{"formula": "substitutional Cu on Al sites at the NiAl(110)/O-terminated α-quartz SiO2(0001) coincidence interface", "case": "most stable site, solute coverage 1 atom per 1.74 nm², 15:8 coincidence cell, 30° rotation, SiO2 strained 2.9% and 0.8%", "xc": "r2SCAN", "remark": "an idealized interface, with no sites tried inside the SiO2; the partner has distorted", "shortest Cu-Ni distance from the solute [Å]": 2.43, "shortest Cu-Al distance from the solute [Å]": 2.62, "shortest Cu-O distance from the solute [Å]": 3.13, "Bader charge of the Cu solute [e]": -0.25, "Voronoi volume of the Cu solute [Å³]": 13.9}
{"formula": "Cu substituting for Si at the (101) twin boundary in MnP-type NiSi", "case": "most stable site, one solute atom per 1.01 nm²", "xc": "r2SCAN", "shortest Cu-Ni distance from the solute [Å]": 2.47, "shortest Cu-Si distance from the solute [Å]": 2.52, "Bader charge of the Cu solute [e]": 0.05, "Voronoi volume of the Cu solute [Å³]": 13.2}
{"formula": "NiAl (CsCl prototype), Σ3 (112)[1-10] symmetric tilt grain boundary, Cu on Ni site", "case": "most energetically favourable site, 1 impurity atom per 0.80 nm²", "xc": "r2SCAN", "shortest Cu-Ni distance from the solute [Å]": 2.47, "shortest Cu-Al distance from the solute [Å]": 2.48, "Voronoi volume of the Cu solute [Å³]": 12.4}